DFT results

[rVV10] rhombohedral Ag2Br6Tc (R-3, #148), free-standing 2D crystal, 2 layers: cleaving energy = 0.36 J/m²
[HSE06+D3] monoclinic ordered In0.25Ga0.75Se0.75S0.25 (Pm, #6), free-standing 2D crystal, 1 layer: cleaving energy = 0.22 J/m²